Al$_2$Ta$_4$CN (P$\bar{3}$m1), P-for-N substitution (P$_\text{N}$), 1-in-4 replacement by DFT-r2SCAN → density of states within about 0.4 eV of the Fermi energy 0.308 states/eV per atom
TaMo2 (I4/mmm), Mn substituting for Mo, 1 in 18 by DFT-PBEsol (remark: doubtful) → substitution energy 0.56 eV
Ni$_2$TiZrGe$_2$ (11$\bar{2}$0) (R3m), 8.1-Å-thick slab by N12 (remark: doubtful: it includes the strain energy of another functional's geometry) → surface formation energy 2.25 J/m2
potassium tribromide (KBr$_3$) (P$\bar{1}$) by DFT-PBEsol → volume 37.5 Å³ per atom
MnBaS$_2$O$_8$ (R$\bar{3}$) by r2SCAN+rVV10 → calculated widest band gap in the vicinity of the Fermi level 4.104 eV, calculated energy gap between occupied and unoccupied states 4.104 eV
InAg$_3$ (C2/m) by MS-B86bl → density of states within about 0.4 eV of the Fermi energy 0.301 states/eV per atom
Ag2GeSiS4 (Pmn21), (110) surface, 10.3 Å film by DFT-PBEsol → ionization energy 5.52 eV
epsilon-iron monosilicide (P2$_1$3), Zn-for-Fe substitution (Zn$_\text{Fe}$), 1-in-16 replacement by r2SCAN+rVV10 (remark: doubtful: the moment doesn't fit the electron count, so bands are partly filled on this k-mesh) → calculated energy gap between occupied and unoccupied states 0.000 eV